First-principles data

When Cs3MoO3 (cesium molybdenum oxide) (#148) (element: Mo) is calculated with r²SCAN, with a core hole, the mean Mo 3d5/2 BE (with core hole) is 229.11 eV and the ΔEB of Mo 3d5/2 (max − min over sites) is 0.00 eV.